DFT results

ZrPt<sub>2</sub>S<sub>3</sub>Se<sub>3</sub> (P3m1), at 2 GPa
functional: rVV10
lowest q = 0 optical phonon frequency ν<sub>opt</sub> (minus sign if imaginary): 32.45 cm-1

MgBaPH (P6<sub>3</sub>mc)
functional: r²SCAN
low-frequency dielectric constant: 12

Ga<sub>2</sub>Te<sub>3</sub> (Imm2)
functional: LDA
remark: doubtful: the gap is so narrow that the bands may be crossed or inverted
theoretical min. direct gap: 0.226 eV

LaBa<sub>3</sub> (Pm-3m)
functional: GGA-PBEsol
volumetric mass density: 4.768 g/cm^3
mean nearest-neighbor separation: 4.078 Å
lattice parameter along the a axis: 5.768 Å
⟨d⟩ from the La site to its 12 NNs: 4.078 Å

Co<sub>4</sub>AgNb (F-43m)
functional: r2SCAN+SOC
density of states N(E) averaged over approximately E<sub>F</sub> ± 0.2 eV: 1.084 states/eV per atom
maximum local spin moment: 1.601 μ_B
maximum absolute local orbital moment: 0.072 μ_B

BiVTe (Pmn2<sub>1</sub>)
functional: HSE06
remark: not the ground state
V/N: 27 Å³ per atom

ScFrTe<sub>2</sub> (P6<sub>3</sub>/mmc)
functional: SG4
lowest q = 0 optical phonon frequency ν<sub>opt</sub> (minus sign if imaginary): 31.86 cm-1

chalcopyrite SnZnN<sub>2</sub> (I-42d)
functional: ωB97X
V/N: 14 Å³ per atom

Mg2CdHgTe4 (Pm)
functional: GGA-PBEsol
remark: doubtful
mean clamped-ion dielectric constant: 7.979
polarization-averaged long-wavelength refractive index: 2.825

ZrSHCl (R3m), -2.4% uniaxial strain along [1-100]
functional: rVV10
lowest q = 0 optical phonon frequency ν<sub>opt</sub> (minus sign if imaginary): 174.0 cm-1

Na2Li4AcScP4 (C2/m)
functional: HSEsol
theoretical E<sub>gap</sub>: 1.1 eV

In<sub>3</sub>Sb<sub>2</sub> (P-3m1)
functional: WC
remark: doubtful: it includes the strain energy of another functional's geometry
ΔE<sub>f</sub>: 0.0 eV atom⁻¹

SiC (P4<sub>2</sub>/mnm), +1.6% biaxial strain in the (001) plane, other dimensions held
functional: TASK
theoretical min. direct gap: 4.017 eV
observed: unstrained SiC (3C, F-43m): smallest direct gap 6.0 eV (298 K)

InAgAu<sub>2</sub> (C2/m)
functional: GGA-PBEsol
V/N: 18 Å³ per atom

Ga<sub>2</sub>In<sub>2</sub>Se<sub>3</sub>Te (Cm), +2% biaxial strain in the (100) plane
functional: rVV10
energy difference ΔE with respect to the unstrained lattice: 5.402 meV per atom
average in-plane stress (tensile positive): 1.421 GPa

AlGaZnNi (F-43m)
functional: GGA-PBEsol
ΔE<sub>f</sub>: -0.1 eV atom⁻¹

PbCdGe<sub>2</sub>P<sub>4</sub> (I-4)
functional: MS-B86bl
density of states N(E) averaged over approximately E<sub>F</sub> ± 0.4 eV: 0.148 states/eV per atom

CsRb2MgBr5 (Immm), +1.5% biaxial strain in the (100) plane, other dimensions held
functional: r²SCAN
low-frequency dielectric constant: 7

In4P3Sb (Pmm2)
functional: GFN1-xTB (tight binding)
V/N: 28 Å³ per atom

YOI (R-3m)
functional: r2SCAN+D3(BJ)
V/N: 23 Å³ per atom

WP (I4<sub>1</sub>md)
functional: r²SCAN
remark: without LO-TO splitting
highest optical phonon frequency at Γ: 454 cm-1

Cd2OSe (Fdd2)
functional: r2SCAN50
theoretical E<sub>gap</sub>: 3.3 eV

GaAlFe (Fdd2)
functional: HSE06
ΔE<sub>f</sub>: 0.2 eV atom⁻¹

ZrTiGe (P4/nmm)
functional: PET-OMat-S (machine-learned potential)
ΔE<sub>f</sub>: -0.7 eV atom⁻¹

AlYLaAg (F-43m)
functional: MACE-MPA-0 (machine-learned potential)
ΔE<sub>f</sub>: -0.3 eV atom⁻¹

BaPt2Au4 (I4/mmm)
functional: GGA-PBEsol
ρ(300 K): 21 micro-ohm cm

Zr<sub>2</sub>VSe<sub>5</sub>S (Cm)
functional: r2SCAN+D3(BJ)
average distance from S to its 3 nearest neighbors: 2.503 Å
average distance from Se to its 3 nearest neighbors: 2.633 Å

TaHf<sub>3</sub>O (Pm-3m), +3% uniaxial strain along [110]
functional: GGA-PBEsol
lowest q = 0 optical phonon frequency ν<sub>opt</sub> (minus sign if imaginary): 105.8 cm-1

RhLuF<sub>6</sub> (R-3)
functional: r2SCAN+SOC
V/N: 14 Å³ per atom

WSSe (R3m), +0.5% biaxial strain in the (0001) plane
functional: rev-vdW-DF2
energy difference ΔE with respect to the unstrained lattice: 0.751 meV per atom
average in-plane stress (tensile positive): 1.248 GPa

CdAg<sub>2</sub>SiSSe<sub>3</sub> (Cm), +2% biaxial strain in the (001) plane
functional: GGA-PBEsol
remark: without LO-TO splitting
highest optical phonon frequency at Γ: 455 cm-1

Cd<sub>3</sub>PbS<sub>4</sub> (Cm), +2% biaxial strain in the (100) plane
functional: HSE06
V/N: 27 Å³ per atom